DFT results

* TiO$_2$(001) (anatase, hydroxylated, terminal OH at 4.7 nm⁻²), surface Ti atom (bonded to 4 O, and to O of the adsorbate; 1.5 Å below the adsorbate-free surface's top heavy atom) beside the adsorbed product of the step OH* + MeOH → OMe* + H2O, coverage 0.78 per nm²: HSE06 ΔSCF on r2SCAN+rVV10 geometries (remark: the real surface's full reconstruction is left out; the product may have lower forms; less sure for a transition metal in a compound) core-level Ti 2p3/2 binding-energy shift (relative to the substrate's own line) -0.43 eV
* HfSiO$_4$ glass, reaction Si-O + H2S → Si-SH + H-O of one molecule with one Si-O bond, at one 1.66 Å bond picked as typical, with the attacked Si bonded to 4 O, and the leaving O to 1 Si and 2 Hf at angles of 100° and 101° to the bond: PBE0-D3(BJ) on r2SCAN+rVV10 geometries (remark: the same calculation in r2SCAN+rVV10 missed its lab check on reaction energies; a learned potential made the glass; other bonds change too; the search is unsure in glasses with a metal) reaction energy (from the free gas and the empty glass, negative if favourable) 1.28 eV
* surface step HCOOH* + F* → HCOO* + HF* on the (100) face of iridium: harmonic transition-state theory on rev-vdW-DF2 (remark: this method missed its lab check on barriers) log10 of the backward rate constant in s⁻¹ (300 °C, per site at unit coverages) 7.6
* 1 ML H(fcc)/Ru(0001), intact adsorbed SiH3(NMe2), coverage 0.99 per nm²: r2SCAN on r2SCAN+rVV10 geometries work function with the adsorbate 4.05 eV
* protonolysis reaction Sn(CH$_3$O)$_2$(CH$_3$)$_2$(g) + CH$_3$OH(g) → Sn(CH$_3$O)$_3$(CH$_3$)(g) + CH$_4$(g): transition-state theory with Eckart tunneling on ωB97M-V//ωB97X-D3(BJ) (remark: this method missed its lab check on rates) log10 of the rate constant in cm³ molecule⁻¹ s⁻¹ (100 °C, high-pressure limit) -31.5, log10 of the rate constant in cm³ molecule⁻¹ s⁻¹ (200 °C, high-pressure limit) -28.1, log10 of the rate constant in cm³ molecule⁻¹ s⁻¹ (300 °C, high-pressure limit) -25.7, log10 of the rate constant in cm³ molecule⁻¹ s⁻¹ (400 °C, high-pressure limit) -24.0
* GeSe$_2$ glass, one CH4 molecule, at one cell's lowest site, centred 3.27 Å from the nearest atom of the undisturbed glass, closest contact H to Se 2.88 Å: rev-vdW-DF2 on r2SCAN+rVV10 geometries (remark: not checked against measurements; a learned potential made the glass) solution energy (from the free gas, negative if bound) -0.21 eV
* InSb (F-43m) with Ca on 3.12% of the In sites (4.5×10²⁰ cm⁻³), periodic array of neutral dopants, at the undoped r2SCAN+rVV10 lattice, no spin-orbit coupling: LAK on r2SCAN geometries (remark: not checked against measurements) shift of the valence band edge on doping (aligned at the host's cores) 0.021 eV, spectral weight kept by the valence band edge 97 %, share of the valence band edge on Ca 1.4 %, shift of the conduction band edge on doping (aligned at the host's cores) 0.091 eV, spectral weight kept by the conduction band edge 90 %, share of the conduction band edge on Ca 0.1 %
* isolated Cu atom on 2×1-reconstructed Ge(100) with each dimer atom capped by one H: r2SCAN+rVV10 distance to the nearest Ge atom (at the easiest hop's saddle) 2.36 Å, height above the clean surface's outermost atom (at the easiest hop's saddle) -1.22 Å, Bader charge (at the easiest hop's saddle) 0.07 e, magnitude of its Hirshfeld spin moment (at the easiest hop's saddle) 0.06 μB